First-principles data

According to DFT-r2SCAN, Sb diffusion by exchange with a vacancy in IrAl (#221) (on Ir's site, paired with a vacancy of Ir) (remark: this method missed its lab check; the ideal crystal is unstable in this method; may not be converged with the cell's size; an upper bound) has an activation energy of diffusion at a fixed vacancy concentration of 3.87 eV. According to DFT-r2SCAN, Al diffusion by exchange with a vacancy in iridium monosilicide (#62) (on Si's site, paired with a vacancy of Si, axes b < a < c) (remark: this method missed its lab check) has an activation energy of diffusion at a fixed vacancy concentration of 1.04 eV. According to optB86b-vdW on r2SCAN geometries, vanadium diffusion by exchange with a vacancy in titanium silicocarbide (#194) (on Si's site, paired with a vacancy of Si) (remark: the same calculation in r2SCAN missed its lab check) has an activation energy of diffusion at a fixed vacancy concentration of 0.93 eV. According to DFT-r2SCAN, Rh diffusion by exchange with a vacancy in titanium monocarbide (#225) (on Ti's site, paired with a vacancy of Ti) (remark: this method missed its lab check; an upper bound; a lower path may be missing) has an activation energy of diffusion at a fixed vacancy concentration of 4.45 eV. According to DFT-r2SCAN, Pt migration by the vacancy mechanism in Ru2Al3 (I4/mmm) (on Ru's site, paired with a vacancy of Ru) (remark: this method missed its lab check; an upper bound) has an activation energy of diffusion at a fixed vacancy concentration of 3.23 eV. At the optB86b-vdW on r2SCAN geometries level, Ag diffusion by exchange with a vacancy in titanium monosilicide (#62) (on Ti's site, paired with a vacancy of Ti, axes b < c < a) (remark: the same calculation in r2SCAN missed its lab check) shows an activation energy of diffusion at a fixed vacancy concentration of 2.79 eV. At the DFT-r2SCAN level, Sb migration by the vacancy mechanism in NbAl3 (I4/mmm) (on Al's site, paired with a vacancy of Al) (remark: this method missed its lab check) shows an activation energy of diffusion at a fixed vacancy concentration of 0.40 eV. At the DFT-r2SCAN level, Mg diffusion by exchange with a vacancy in zirconium monocarbide (#225) (on Zr's site, paired with a vacancy of Zr) (remark: this method missed its lab check; a lower path may be missing) shows an activation energy of diffusion at a fixed vacancy concentration of 3.62 eV.